{"formula": "BaAg2MnS4", "sg": "I222", "case": "+0.75% shear strain between [001] and [100]", "xc": "SevenNet-0 (machine-learned potential)", "remark": "doubtful: it relaxed to a cell whose proportions differ from the given one's by over 8%", "energy relative to the unstrained cell [meV/atom]": 0.040, "shear stress [GPa]": 0.073}